Simulation summary

A neutral O vacancy in ScTaO4 (Cmmm) was studied in r2SCAN, where its change in total cell magnetization due to one vacancy equals 0.49 μ_B.